Task: estimate the r2SCAN+rVV10 result for Ba2Ge3Te [Cmcm].
Answer: volume 31.0 Å³/atom